| crystal | case | theory | remark | isotropic hyperfine constant A<sub>iso</sub> of ¹¹⁵In [MHz] | smallest-magnitude eigenvalue of the In-115 hyperfine matrix [MHz] | principal hyperfine parameter A<sub>ii</sub> of ¹¹⁵In (second largest in magnitude) [MHz] | principal ¹¹⁵In hyperfine coupling constant of greatest magnitude [MHz] |
|---|---|---|---|---|---|---|---|
| underdense amorphous InGaZnO<sub>4</sub> of density 4.75 g/cm³ | In atom (neighbours O at 1.99, 2.06, 2.14, 2.14 and 2.51 Å; nearest metal In at 3.13 Å; 2.62 Å from the defect) at interstitial H (charge 0; as H on metal; nearest metals Zn at 1.7 Å, In at 2.6 Å, In at 2.8 Å, In at 3.0 Å and Ga at 3.2 Å) | HSE06 on r²SCAN geometries | a learned potential made the glass; the structure isn't a minimum in HSE06; this method's Ga and In couplings were 30 to 70% too small in two measured radicals; the isotropic part lacks core polarization; this form is never the stable one in HSE06 | -101 | -98.0 | -100 | -105 |